First-principles data

Compound; Space group; System; Theory; Surface energy [J/m2]
In2TeS4(110) surface; I4/m; terminated by half a layer of Te, with S beneath; r2SCAN+rVV10; 0.39
Bi3In3S8(0001) surface; R-3m; terminated by half a layer of In, with In and 4 S beneath; r2SCAN+rVV10; 0.25
LaAu(100) surface; Pnma; La-terminated, with Au beneath; r²SCAN; 0.99
LiBaSb(10-12) surface; P6_3/mmc; LiSb-terminated, with 2 Ba beneath; r2SCAN+rVV10; 0.68
mcbirneyite (Cu3V2O8); -; (010) surface, terminated by O (out of VO2), with VO (out of VO2) and CuO beneath; r²SCAN; 0.80
V5Se4(100) surface; C2/m; Se-terminated, with V beneath; r²SCAN; 0.60
La2Zn6Ge3(10-10) surface; P-62m; Ge-terminated, with La beneath; r²SCAN; 1.11
Cu5V2O10; P21/c; (10-1) surface, ending in O over O, O, Cu, CuO and O; r²SCAN; 0.93
Ba2ZrTiO6(210) surface; Fm-3m; terminated by half a layer of Ba2O2, with ZrTiO4 beneath; r²SCAN; 1.29
BiSb3Te3(0001) surface; R-3m; Te-terminated, with Bi beneath; r2SCAN+rVV10; 0.16
zinc-blende CoN(110) surface; -; CoN-terminated, with CoN beneath; r²SCAN; 1.50
LaMgRh(001) surface; Pnma; LaMgRh-terminated, with Mg beneath; r²SCAN; 0.98
MgTi2O2(PO4)2(100) surface; P2_1/c; terminated by half a layer of Mg, with O beneath; r²SCAN; 1.09
BaGe(010) surface; Cmcm; Ba-terminated, with Ge beneath; r²SCAN; 0.29
MoNi3(100) surface; Pmmn; MoNi3-terminated, with MoNi3 beneath; r²SCAN; 2.50
scheelite-type KTcO4(001) surface; I4_1/a; terminated by 2 O, with KTc beneath; r²SCAN; 0.20
MnGa3(001) surface; P4_2/mnm; terminated by half a layer of Ga, with half a layer of Ga and MnGa beneath; r²SCAN; 1.20
CaScS2F; P4/nmm; (100) surface, ending in CaScS2F over CaScS2F; r²SCAN; 0.50
Nb4FeP; P4/mcc; (100) surface, ending in half a plane of P over Nb; r²SCAN; 2.15
BaVO2(SeO3)F; Pbca; (100) surface, ending in O (out of BaO) over Se, O, 2 O, Ba (out of BaO), F, V, O, O, V, F and BaO; r²SCAN; 0.43
cubic Rb2TiF6(111) surface; -; Rb-terminated, with 3 F beneath; r²SCAN; 0.11
Nb2GeSiSb2(100) surface; P-4m2; terminated by half a layer of NbGeSb, with NbSiSb beneath; r²SCAN; 1.66
half-Heusler YPdBi(110) surface; -; YPdBi-terminated, with YPdBi beneath; r²SCAN; 1.12
Ca3Au; Pnma; (001) surface, ending in Au over Ca; r²SCAN; 0.67